| Compound | Case | Theory | Remark | Result |
|---|---|---|---|---|
| beta-Si3N4 | B dopant on a Si site complexed with a Mg dopant on a Si site, charge 0, spin 1/2, about C1 symmetry, nucleus: N with 1 N at 1.44 Å, 1 Si at 1.85 Å and 1 Mg at 2.06 Å, with the most spin | HSE06 | - | isotropic hyperfine parameter A_iso of ¹⁴N 35.7 MHz; ¹⁴N anisotropic hyperfine constant b (A∥ = a + 2b) 38.7 MHz; ¹⁴N nuclear quadrupole coupling constant -6.14 MHz; quadrupolar asymmetry parameter ηQ 0.31; ∫(ρ↑ − ρ↓) dV over the atom's Voronoi cell 0.737 electrons; Ns↑ − Ns↓ in the atom's PAW sphere 0.022 electrons |
| cubic BN | Ni dopant on a B site, charge 0, spin 3/2, about Td symmetry, nucleus: N with 3 B at 1.53 Å and 1 Ni at 1.79 Å, 1.79 Å from the atom with the most spin, mean of 4 alike | r²SCAN on HSE06 geometries | in a test radical the isotropic part was over 25% off the all-electron value | isotropic hyperfine parameter A_iso of ¹⁴N 6.95 MHz; ¹⁴N anisotropic hyperfine constant b (A∥ = a + 2b) 4.09 MHz |